{"compound": "Sc2VAsO8", "space_group": "I-4m2", "method": "PET-OMat-S+D3(BJ) (machine-learned potential)", "bulk modulus [GPa]": 153}
{"compound": "ordered CaPdAs0.25P0.75", "space_group": "Fmm2", "method": "PET-OMat-S (machine-learned potential)", "bulk modulus [GPa]": 72}
{"compound": "Sc2SbSe", "space_group": "R-3m", "method": "MACE-MPA-0 (machine-learned potential)", "bulk modulus [GPa]": 65}
{"compound": "SnVS4", "space_group": "P21/c", "method": "r2SCAN meta-GGA", "remark": "doubtful", "bulk modulus [GPa]": 71}
{"compound": "NaCl-type indium arsenide", "method": "MACE-MPA-0 (machine-learned potential)", "bulk modulus [GPa]": 63, "experiment": "bulk modulus = 40.6 GPa (6-coordinate, high-pressure phase)"}
{"compound": "GaAl5P5As", "space_group": "P1", "method": "PET-OMAD-S (machine-learned potential)", "bulk modulus [GPa]": 79}
{"compound": "Fe4Ni5", "space_group": "I4/mmm", "method": "EAM (force field)", "bulk modulus [GPa]": 276}
{"compound": "Fe5Sb2As2", "space_group": "Imm2", "method": "PET-OMat-S (machine-learned potential)", "bulk modulus [GPa]": 88}